- Cs₄Te₃SeS₂ [P1]: r2SCAN+rVV10 E_f -1.00 eV atom⁻¹
- 2H-TaSe₂: optB86b-vdW E_f -0.81 eV atom⁻¹
- Rh₄Ru₇Li [P-6m2]: DFT-r2SCAN E_f -0.01 eV atom⁻¹
- CrBiO₃ [P-1]: r2SCAN+U E_f -1.88 eV atom⁻¹
- Pd₅Te₄ [Pmm2]: DFT-r2SCAN E_f -0.28 eV atom⁻¹
- Ta₃AgO₈ [P-1]: DFT-PBEsol E_f -2.51 eV atom⁻¹
- Nb₂TaTiC₂N₂ [R-3m]: DFT-r2SCAN E_f -1.02 eV atom⁻¹
- alpha-As2Te3 [C2/m]: rev-vdW-DF2 E_f -0.01 eV atom⁻¹ [lab value: formation enthalpy = -9 kcal/mol (298 K)]
- Fe₂KRbSi₂O₈ [P2₁]: r2SCAN+U+rVV10 E_f -2.42 eV atom⁻¹
- Al₄CON₂ [I-42m]: DFT-r2SCAN E_f -1.51 eV atom⁻¹
- AlAuTe₂ [I-42d]: DFT-r2SCAN E_f -0.35 eV atom⁻¹
- Rb4Au3Br [P4/mmm]: DFT-r2SCAN E_f -0.71 eV atom⁻¹
- RuTiGe [P-62m]: DFT-r2SCAN E_f -0.68 eV atom⁻¹
- AlMg₂CuS₄ [Pmn2₁]: DFT-r2SCAN E_f -1.31 eV atom⁻¹
- WC-type HfS: DFT-r2SCAN E_f -1.71 eV atom⁻¹
- Ge4NbWN8 [Pmma]: DFT-r2SCAN E_f -0.41 eV atom⁻¹
- Mo2SiSe2S4 [C2/m]: optB86b-vdW E_f -0.75 eV atom⁻¹
- TiMnBiO₅ [Pbam]: r2SCAN+U E_f -2.33 eV atom⁻¹
- MgHgO2 [R-3m]: r2SCAN+rVV10 E_f -1.74 eV atom⁻¹
- Ga₂SrBa₄Li₂P₄H₂S₂ [Imm2]: DFT-r2SCAN E_f -1.21 eV atom⁻¹
- RhBi2 [Fm-3m]: r2SCAN+D3 E_f -0.14 eV atom⁻¹
- Cs₄SiTe₄ [P-43n]: r2SCAN+rVV10 E_f -1.05 eV atom⁻¹
- Ru₂Sc₂La₂BaAs₂O₅ [I4/mmm]: DFT-r2SCAN E_f -2.66 eV atom⁻¹
- HfTaAs2 [P-6m2]: r2SCAN+rVV10 E_f -0.84 eV atom⁻¹